Task: estimate the LDA result for S_Te (next to 1 Bi and 5 Sn) in BiSn₄Te₅ (space group No. 87) (1 out of 15).
Answer: near-Fermi-level density of states (DOS, window half-width ≈ 0.4 eV) 0.358 states/eV per atom

Q: What does LDA give for Geᵢ (q = 0) in CGe₂Si₃ (space group No. 8) (calculated in a cell of 36 atoms)?
A: The near-Fermi-level density of states (DOS, window half-width ≈ 0.4 eV) is 0.104 states/eV per atom.

Q: What does PBEsol give for Ga_In (next to 1 In and 11 Pd) in In₃Pd₁₃ (space group No. 38) (1 out of 6)?
A: The near-Fermi-level density of states (DOS, window half-width ≈ 0.4 eV) is 0.858 states/eV per atom.

Task: estimate the vdW-DF-C09 result for Sc_Hf in Al₄CrHf (space group No. 51) (doped with 25% scandium).
Answer: near-Fermi-level density of states (DOS, window half-width ≈ 0.4 eV) 0.579 states/eV per atom, spin polarization near E_F -7.78 %, total spin moment m_s of the cell 4.493 Bohr magnetons and maximum atom-resolved spin moment 1.374 Bohr magnetons